| crystal | case | functional | remark | result |
|---|---|---|---|---|
| freestanding HfO₂ membrane with (100) faces and 6 cation layers, derived from the polar oIII polymorph (Pca2_1) | polar axis c, 1×2 cell, bare, doped with 1 N for O and 1 F for O per 51 Å² cell, dopants in the middle layers | one-shot HSE06 on r²SCAN+rVV10 orbitals and geometries | not checked against measurements; the doped film is only metastable; the k-mesh can miss a band edge | ionisation energy (face with the higher vacuum level) 8.40 eV; ionisation energy (face with the lower vacuum level) 8.28 eV; electron affinity (face with the higher vacuum level) 3.03 eV; electron affinity (face with the lower vacuum level) 2.91 eV; computed band gap (counting any surface states) 5.4 eV |
| freestanding (011)-oriented monoclinic Hf₀.₅Zr₀.₅O₂ (P21/c) thin film with a thickness of 8 cation layers | layered Hf/Zr ordering, 1 adsorbed HCl per face, 38 Å² surface cell | one-shot HSE06 on r²SCAN+rVV10 orbitals and geometries | not checked against measurements; sensitive to the arrangement of H; the k-mesh can miss a band edge | ionisation energy (face with the higher vacuum level) 8.78 eV; ionisation energy (face with the lower vacuum level) 8.69 eV; electron affinity (face with the higher vacuum level) 3.20 eV; electron affinity (face with the lower vacuum level) 3.11 eV; computed band gap (counting any surface states) 5.6 eV |
| free-standing α-PbO₂-type (Pbcn) TiO₂(110) slab with 4 cation layers | indices for (a, b, c) = (4.5, 5.5, 4.9) Å, 2 HF(ads) per 35 Å² on each side | one-shot HSE06 on r²SCAN+rVV10 orbitals and geometries | this method missed its lab check; sensitive to the arrangement of H; the k-mesh can miss a band edge | ionisation energy (from the bulk band edge, mean of both faces) 8.76 eV |